Calculated properties

Within HSE06, the point defect Si_i in zinc-blende SiGe in No. 216 (an ordered alloy, charge -1, spin 1/2, about C1 symmetry, nucleus: Ge with 2 Ge at 2.39 to 2.59 Å and 2 Si at 2.53 to 2.55 Å, part of the defect and with the most spin) (remark: the state is in doubt; probably depends on the cell's size; the isotropic part lacks core polarization) is found to have an isotropic ⁷³Ge hyperfine coupling a of 0.71 MHz and an axial ⁷³Ge hyperfine coupling b (A∥ = a + 2b) of -8.55 MHz.

A vacancy of Ge next to a vacancy of Ge in diamond-cubic Ge in Fd-3m (at the measured lattice, charge -3, spin 1/2, about C1 symmetry, nucleus: Ge with 3 Ge at 2.48 to 2.50 Å, 3.34 Å from the atom with the most spin) was studied in PBEsol on HSE06 geometries (remark: probably depends on the cell's size; sensitive to the k-mesh; rough, as it's sensitive to the k-mesh; the isotropic part lacks core polarization), where its isotropic ⁷³Ge hyperfine coupling a equals -8.30 MHz and its axial ⁷³Ge hyperfine coupling b (A∥ = a + 2b) equals -0.60 MHz.

As on Si's site next to Ge on Si's site in alpha-quartz SiO2 in P3221 (charge 0, spin 1/2, about C1 symmetry, nucleus: Ge with 4 O at 1.71 to 1.75 Å, part of the defect, 3.0 Å from the atom with the most spin) was studied in r2SCAN on HSE06 geometries (remark: this charge is never the stable one; the isotropic part lacks core polarization), where its isotropic ⁷³Ge hyperfine coupling a equals 8.67 MHz and its axial ⁷³Ge hyperfine coupling b (A∥ = a + 2b) equals 0.36 MHz.

Within HSE06, the point defect N_O in argutite (GeO2) (charge 0, spin 1/2, about C2v symmetry, nucleus: Ge with 6 O at 1.88 to 1.91 Å, 4.35 Å from the atom with the most spin) (remark: the isotropic part lacks core polarization) is found to have an isotropic ⁷³Ge hyperfine coupling a of 1.20 MHz and an axial ⁷³Ge hyperfine coupling b (A∥ = a + 2b) of 0.03 MHz.

Within r2SCAN on HSE06 geometries, Ge on N's site in wurtzite GaN in P63mc (charge +2, spin 3/2, about C3v symmetry, nucleus: Ge with 4 Ga at 2.39 to 2.41 Å, part of the defect and with the most spin) (remark: the isotropic part lacks core polarization) is found to have an isotropic ⁷³Ge hyperfine coupling a of 15.7 MHz and an axial ⁷³Ge hyperfine coupling b (A∥ = a + 2b) of -0.17 MHz.

The Ge_Si-H_i complex in beta-Si3N4 (charge 0, spin 1/2, about Cs symmetry, nucleus: Ge with 3 N at 1.85 to 1.88 Å, part of the defect and with the most spin) was studied in DD-PBE0 on HSE06 geometries (remark: this charge is never the stable one; the isotropic part lacks core polarization), where its isotropic ⁷³Ge hyperfine coupling a equals -551 MHz and its axial ⁷³Ge hyperfine coupling b (A∥ = a + 2b) equals -21.6 MHz.

Within HSE06, the point defect Ge_Zr in monoclinic ZrO2 in No. 14 (charge -1, spin 1/2, about C1 symmetry, nucleus: Ge with 3 O at 1.84 to 1.87 Å, part of the defect and with the most spin) (remark: this charge is never the stable one; the isotropic part lacks core polarization) is found to have an isotropic ⁷³Ge hyperfine coupling a of -1073 MHz and an axial ⁷³Ge hyperfine coupling b (A∥ = a + 2b) of -15.7 MHz.

The point defect Ge_Al in wurtzite AlN (charge 0, spin 1/2, about Cs symmetry, nucleus: Ge with 4 N at 1.97 to 2.00 Å, part of the defect and with the most spin) was studied in HSE06 (remark: this charge is never the stable one; the isotropic part lacks core polarization), where its isotropic ⁷³Ge hyperfine coupling a equals -588 MHz and its axial ⁷³Ge hyperfine coupling b (A∥ = a + 2b) equals -8.05 MHz.